crystal, symmetry, system, theory, remark, result
GaAs, -, "N interstitial defect, net spin 1 μB at charge 0 and 0 μB at charge -1", HISS, "other motions may carry the capture; such barriers missed their lab check, and real ones can be far lower", Marcus capture barrier (hole capture at charge -1) 0.28 eV
excess chlorine atom in a-Ru₇₂B₂₈, -, "mean over cells, no tunneling", PBEsol + harmonic transition-state theory on rescaled r2SCAN geometries and vibrations, "not checked against measurements; a most stable site has a host atom moved to another place, and a lower one may have been missed; one hop may have a higher saddle; mostly host atoms move at a saddle, so the prefactor is poor; leaves out a cell with no converged saddle; for H in metallic glasses such barriers are mostly above the measured ones; a learned potential made the glass; may be off by several orders of magnitude", log10 of the diffusivity in m²/s (25 °C) -49.7; log10 of the diffusivity in m²/s (100 °C) -41.1; log10 of the diffusivity in m²/s (400 °C) -25.9
the reaction Hf(NH3)Br* → Hf(NH3)* + Br* on Hf/N-terminated HfN(100), -, -, rev-vdW-DF2, this method puts whole depositions too far uphill, reaction energy (each species adsorbed separately) 0.61 eV
substitutional Sc on a top-layer Ti site of the Si/Ti-terminated C54 TiSi₂(131) surface, -, axes a < b < c, rev-vdW-DF2, this method missed its lab check on pure metals, "substitution energy (Sc taken from solid Sc, Ti returned to solid Ti) -0.49 eV; segregation energy (from the like site 4.6 Å deep, negative if this site is favored) -1.14 eV"
4H-SiC, P63mc, "C on Si's site next to Mg on Si's site, on the quasi-cubic site of Si and the quasi-cubic site of Si, net spin 1 μB at charge -1 and 0 μB at charge -2", r²SCAN, -, mass-weighted displacement ΔQ between the charge states (-1/-2) 0.72 amu^½ Å; largest displacement of an atom between the charge states (-1/-2) 0.07 Å
gas-phase ligand exchange WH2Cp2 + Al(CH3)3 → WH2(CH3)Cp + Al(CH3)2Cp, -, -, ωB97X-D3(BJ), -, reaction entropy at 298 K and 1 bar 37.0 J/(mol K)
bare (111)-oriented iridium surface, -, "ordered monolayer of the alcohol C4H10O (R-OH → RO* + ½ H2, R = butyl), 4.49 molecules per nm², 2 per cell", BEEF-vdW on rev-vdW-DF2 geometries, this kind of calculation missed its lab check; such changes were mostly too negative, change in work function on coating -1.07 eV
single Rh interstitial in borosilicate glass containing four B per 15 Si atoms, -, "charge 0, mean over cells' lowest sites", HSE06 on r2SCAN geometries, not checked against measurements; the glass is a bond-switching model, solution energy (against a free Rh atom) -0.91 eV
"intermediate for breaking the Zr-O bond of ZrF₃-OZr(OH)₃ by HF with H₃O⁺ in water, with ZrF₃-OZr(OH)₃ as a cluster model of ZrO₂", -, "3 further explicit waters, etchant at 1 mol/L, its parts already together, a path on which the metal first binds the new group; at this point: with the bond whole and a new group other than water on the metal", ωB97M-V/SMD//B3LYP-D4, -, Zr-O Wiberg bond order (bond to the leaving group) 0.43; intrinsic atomic orbital charge on the central Zr 1.91 e; intrinsic atomic orbital charge on the leaving O -0.81 e
MgZnO2, Pmc21, "C on Mg's site, an ordered alloy", DD-RSH-CAM, this charge state isn't settled, "distance from the C atom to its nearest neighbour, O (charge +2) 1.40 Å; displacement of the C atom from the lattice site (charge +2) 0.04 Å; distance from the C atom to its nearest neighbour, O (charge 0) 1.27 Å; displacement of the C atom from the lattice site (charge 0) 1.49 Å"
the reactant complex of the gas-phase ligand exchange Ru(CH3)Cp(CO)2 + Zn(C2H5)2 → Ru(C2H5)Cp(CO)2 + Zn(C2H5)(CH3), -, singlet, ωB97X-D3(BJ), -, Zn-C distance (bond that the reaction forms) 5.08 Å; Zn-C Mayer bond order (bond that the reaction forms) 0.00
ZrHfO₄, "Pc, monoclinic", "pair made of a F-for-O substitution and a Sr-for-Hf substitution, an ordered alloy, in its lowest form at each charge", r²SCAN, "unreliable, as a carrier is only weakly bound; not checked against measurements", "slope of the formation energy with tensile biaxial strain in the (001) plane (charge -3, Fermi level at the valence band top) -152 meV/%; slope of the formation energy with tensile strain under uniaxial stress along [100] (charge -3, Fermi level at the valence band top) -1 meV/%"